First-principles data

## lithium lutetium arsenide (Li3LuAs2) (space group C2/m)
hybrid DFT (HSE06) results
maximum zone-centre phonon frequency ω_max of the modelled cell: 472.7 cm⁻¹

## Rb2SeCl4I2 (space group I4/m)
DFT-PBEsol results
static εr: 10